First-principles data

| Formula | Space group | System | Theory | Remark | Result |
|---|---|---|---|---|---|
| fluorinated α-Al2O3(0001) with 10.2×10¹⁴ F/cm² | - | reaction Al* + 3 F* + CH3COOH(g) → Al vacancy + AlF2(CH3COO)(g) + HF(g) at a top Al atom (originally bonded to 3 F and 3 O), rebuilt surface structure, A_cell = 1.37 nm² | r2SCAN+rVV10 | this method missed its lab check on which materials etch; the surface has many rebuilt forms, and lower ones may exist | overall reaction energy per atom removed 4.30 eV |
| H2O(a) → OH(a) + H(a) on Ru(0001) precovered with 1.3 2,3-dimethylbutadiene/nm² | - | 1.59 nm² cell, dmbd: 2,3-dimethylbutadiene | rev-vdW-DF2 | this method missed its lab check on clean surfaces' barriers; the clean surface's cell may differ in width | energy of the transition state less that on the clean surface, both relative to the gas -0.10 eV |
| CeO2 | #225 | C1 (fluorite) structure, fully relaxed tensile deformation in the [100] direction | r2SCAN | run without spin, though a magnetic state lies lower at the highest stress; past the first instability in r2SCAN | transverse strain (perpendicular to the load and to [010], at 7.5% tensile strain) -1.5 %; transverse strain (perpendicular to the load and to [010], at 10% tensile strain) -1.9 %; transverse strain (perpendicular to the load and to [010], at 12.5% tensile strain) -2.3 %; transverse strain (perpendicular to the load and to [010], at 15% tensile strain) -2.6 %; transverse strain (perpendicular to the load and to [010], at 17.5% tensile strain) -2.8 %; transverse strain (perpendicular to the load and to [010], at 20% tensile strain) -3.0 % |
| the reaction MoO2(acac)2* → MoO(acac)2* + O* on Mo(110) precovered with 9.1 O per nm² | - | 1.75 nm² cell, acac: acetylacetonate | harmonic transition-state theory on rev-vdW-DF2 | this method missed its lab check on clean surfaces' barriers; the saddle is mainly another motion than the bond's breaking; may be too fast, as any rise to the separated fragments isn't counted | log10 of the forward rate constant in s⁻¹ (200 °C) 8.2; log10 of the forward rate constant in s⁻¹ (300 °C) 9.1; log10 of the forward rate constant in s⁻¹ (400 °C) 9.7; log10 of the reaction probability per collision from the gas (300 °C, if the layer doesn't block it) 0.0 |
| h-BN | #194 | V(N)–Mg(B) pair, at the measured lattice, charge -2, atom: B with 2 N at 1.49 to 1.62 Å and 1 B at 1.86 Å, 1.2 Å from the defect | HSE06 ΔSCF on r2SCAN geometries | such values missed their lab check, which had only other elements | core-level B 1s binding-energy shift (relative to the perfect crystal) -3.78 eV |
| amorphous In-Ga-Zn oxide (In:Ga:Zn = 2:1:1) | - | nearest metal to an H on metal at an O vacancy holding one H (charge +1) | r2SCAN | such values missed their lab check, which had only other elements; a learned potential made the glass; some sites include a lasting rearrangement of the glass | size of the quadrupole coupling C_Q of ¹¹⁵In (mean over 9 sites where that is In) 247 MHz; size of the quadrupole coupling C_Q of ¹¹⁵In (lowest of 9 sites where that is In) 111 MHz; size of the quadrupole coupling C_Q of ¹¹⁵In (highest of 9 sites where that is In) 406 MHz; scatter (1σ) of the size of the quadrupole coupling C_Q of ¹¹⁵In (over 9 sites where that is In) 113 MHz; size of the quadrupole coupling C_Q of ¹¹⁵In (mean over the 6 sites where it's bonded to 4 O and 1 H) 279 MHz; size of the quadrupole coupling C_Q of ¹¹⁵In (mean over the 3 sites where it's bonded to 5 O and 1 H) 181 MHz |
| gaseous Ag4(C10H17N2)4 (C10H17N2 has SMILES CC1(C)CC2CC(C)(C)[N-]C2=N1) | - | from the crystal with space group Fddd, 2 formula units per primitive cell, an ordered model of a disordered crystal | rev-vdW-DF2 | - | dipole moment 0.02 D; lowest harmonic wavenumber 24 cm-1; mean Ag-N bond length 2.065 Å; mean Ag-Ag bond length 3.013 Å |
| diffusion of the Co vacancy along the coincidence interface of B20 CoSi(001) with Ti(0001) | - | near-coincidence match 6:15, rotated through 0°, Ti layer strained in plane by 3.4% and -0.5% | RPBE | the same calculation in r2SCAN missed its lab check; an idealized interface; metastable, as the host can rebuild around the defect; not relaxed in its magnetic state; the interface was relaxed in a higher electronic state | segregation energy from the same defect in bulk CoSi (negative if bound) -0.33 eV |
| single H2 molecule on suspended 1H-MoTe2 monolayer with one upper-face Te vacancy (V_Te) | - | chemisorbed, molecule dissociated | r2SCAN+rVV10 | one such state, which may not be the lowest | net spin moment 0.00 μB |
| amorphous In-Ga-Zn oxide (In:Ga:Zn = 2:3:1) | - | O atom (bonded to 2 In and 2 Ga at 1.87 to 2.59 Å), defect-free, quenched sample 3 | r2SCAN with semicore states | such values missed their lab check; a learned potential made the glass | quadrupole coupling C_Q of ¹⁷O 3.87 MHz |
| C replacing O, plus added H, near the interface of an amorphous Al2O3 layer on amorphous InGaZn4O7 | - | z = 0.3 Å into amorphous Al2O3, with z = 0 at interface 1 | r2SCAN | one site in one model; the passivant doesn't stay bonded at the defect; a nearby site is lower; a lower state of another sort isn't counted; includes a wider rearrangement of the stack; an unsure charge correction; the same calculation in HSE06 missed its lab check | transition level above valence band of amorphous InGaZn4O7 (+7/+3) 1.02 eV |
| N vacancy near the SiO2/Al0.25Ga0.75N interface, polar faces of Al0.25Ga0.75N | - | 0.7 Å into the Al0.25Ga0.75N from interface 2, the N face, (000-1), of Al0.25Ga0.75N against SiO2, total charge +1, reaction: among the atoms of the N vacancy + H2, a step that breaks Al-H, Ga-H, Ga-H and Si-H and forms Al-H, Ga-H, Ga-H and Si-H | HSE06 + transition-state theory with a kT/h prefactor | one path at one site in one model; a more direct path may be much lower; not checked against measurements | log10 of the zero-point-corrected forward rate per second (at 125 °C) -21.8; log10 of the zero-point-corrected forward rate per second (at 400 °C) -7.4; log10 of the zero-point-corrected reverse rate per second (at 125 °C) -21.8; log10 of the zero-point-corrected reverse rate per second (at 400 °C) -7.4 |
| H interstitial in amorphous In-Ga-Zn-O (In:Ga:Zn = 3:1:2) | - | number of atoms: 168, sample index: 2 | HISS | a learned potential made the glass; not checked against measurements | transition level below conduction band (+1/-1, between each charge's most stable site, counting only the hydride at -1) -0.61 eV; transition level below conduction band (+1/-1, between each charge's most stable site) -0.59 eV |
| La2O3 in non-crystalline form | - | reaction La-O + H2O → La-OH + H-O of one molecule with one La-O bond, one scissile bond of 2.39 Å chosen for a low-energy product, 6 O around the attacked La, 3 La around the leaving O at 105° and 106° to the scissile bond | r2SCAN+rVV10 | this method missed its lab check on reaction energies; a learned potential made the glass; other bonds change too; the search is unsure in glasses with a metal; the molecule falls apart with no barrier; the attacked bond doesn't fully break | reaction energy (from the free gas and the empty glass, negative if favourable) -2.15 eV |
| initially bare diamond(100), with symmetric dimers (2×1), after adsorbing 1.0 HF per nm² | - | 1.01 nm² cell | rev-vdW-DF2//r2SCAN+rVV10 | r2SCAN+rVV10 missed its lab check on level shifts; r2SCAN+rVV10's magnetism here may be an artefact | shift of the vacuum level from the unmodified surface (against the potential deep in the slab) -0.07 eV |
| Al4Sb3As | P-43m | Te on As's site, an ordered alloy | r2SCAN+rVV10 with HSE06 band edges + a hydrogenic model with r2SCAN's band mass | spin-orbit coupling matters here, and is left out; this method missed its lab check | transition level above valence band (+1/0) 1.40 eV; transition level below conduction band (+1/0) 0.02 eV |
| gaseous CrO(SiH2ClO)Cl3 | - | - | ωB97X-D3(BJ) | - | dipole moment 3.18 D |
| gas-phase protonolysis TS for PtF5I + HI → PtF4I2 + HF | - | triplet pathway, step 2 of 2 | ωB97X-D3(BJ) | - | magnitude of the imaginary frequency 87 cm-1; F-I distance (shorter additional bond between the two reactants) 2.38 Å; F-I Mayer bond order (shorter additional bond between the two reactants) 0.38; F-I distance (longer additional bond between the two reactants) 2.76 Å; F-I Mayer bond order (longer additional bond between the two reactants) 0.16; F-H distance (additional bond between the two reactants) 1.53 Å |
| AlAs | - | H(i)–V(Al) pair, lowest-energy configuration for each charge state | r2SCAN | the spin is unsure; not checked against measurements | lowest principal value of the elastic dipole (positive if it expands the crystal) (charge 0) -2.1 eV; middle principal value of the elastic dipole (positive if it expands the crystal) (charge 0) -2.1 eV; highest principal value of the elastic dipole (positive if it expands the crystal) (charge 0) 2.4 eV |
| alpha-AlF3 (01-12), 6-fold coordinated site | - | reaction Al* + 3 F* + 3 H2O(g) → Al vacancy + Al(OH)3(g) + 3 HF(g) at a top Al atom (originally bonded to 6 F), surface area of 1.92 nm² per cell | rev-vdW-DF2//r2SCAN+rVV10 | r2SCAN+rVV10 missed its lab check on which materials etch | overall reaction energy per atom removed 6.22 eV |
| Ge–O bond cleavage in GeH2(SiH3)-OH (a cluster model of SiGe) by HF in aqueous solution | - | explicit solvation by 3 further H2O, 1 mol dm⁻³ etchant, by an associative mechanism | r2SCAN-D4/SMD//B3LYP-D4 | this method missed its lab check | log10 of the Eyring rate per bond in s⁻¹ (25 °C, 1 mol/L of etchant) 4.3 |
| tungsten (110) (clean starting surface, added oxygen coverage 3.5 nm⁻²) | - | recoil ejection of W from the surface, out-of-plane outward kick to W, surface bonds 10 W-W and 1 W-O, 1.15 Å below the highest atom, 0.85 nm² cell, T 0 K | r2SCAN | this method missed its lab check on differences between elements' cohesive energies; the free atom's calculated spin isn't the real one's | frozen-atom removal energy (to take neutral W far away with every atom frozen) 10.55 eV |
| AlCl3(ad) → AlCl2(ad) + Cl(ad) on Al/Ir-terminated IrAl(110) precovered with CH2CHCH2 at 2.9 × 10¹⁴ cm⁻² | - | in-plane cell area 1.02 nm² | r2SCAN+rVV10//rev-vdW-DF2 | the same calculation in rev-vdW-DF2 missed its lab check on clean surfaces' barriers; the saddle has no imaginary mode on a rigid slab; the clean surface's value is doubtful | energy of the transition state less that on the clean surface, both relative to the gas -0.11 eV |
| Al3Pt2 | #164 | freestanding [0001]-oriented nanowire, 0.62 nm in diameter,, 10 atoms per unit cell, composition Al6Pt4 | RPBE on rescaled r2SCAN geometries | - | density of states at the Fermi level (broadened, with the Fermi level inside its gap) 0.0258 states/(eV atom) |